Task: estimate the r2SCAN+rVV10 result for a 4-layer WS₂ slab with an AbA-CaC-AcA-CbC stacking sequence (stacking notation starts at the bottom, capitals mark anions).
Answer: lattice constant (fixed at the monolayer value) 3.173 Å

Q: What does r2SCAN+rVV10 give for a 5-layer stack of WSe2 in AbA CaC AbA BcB CbC stacking (sites lettered from the bottom, anions in capitals)?
A: The lattice constant (fixed at the monolayer value) is 3.303 Å.

Q: What does r2SCAN give for single-layer In₂Se₃ (α-In₂Se₃ prototype) (biaxial strain ε = +2%, relaxation started from a polar configuration, tetrahedrally coordinated metal below and octahedrally coordinated metal above) (remark: not checked against measurements)?
A: The unit cell length a is 4.134 Å, the thickness between the outermost atomic planes is 6.63 Å, the height of the middle anion above the metals' mean is 0.427 Å, the perpendicular 2D polarization P⊥ (positive from bottom to top) is -11.52 pC/m, the V(top vacuum) − V(bottom vacuum) is -1.301 V and the mean in-plane 2D stress (positive if tensile) is 1.89 N/m.

Q: What does rev-vdW-DF2 give for a parallel-aligned MoS₂ bilayer undergoing in-plane interlayer translation from AbA BcB to AbA CaC registry (-1% in-plane biaxial strain, sites labeled bottom to top, uppercase for anions and lowercase for cations) (remark: not checked against measurements)?
A: The a (fixed at the monolayer value for the given strain) is 3.132 Å, the change in the potential step ΔV = V(vacuum above) − V(vacuum below) is 118.5 mV, the reversible 2D polarisation P⊥ (half the absolute change in perpendicular dipole moment per unit area) is 0.525 pC/m, the 2D elastic coefficient C11 for an individual layer is 148.4 N/m and the 2D elastic coefficient C12 for an individual layer is 34.1 N/m.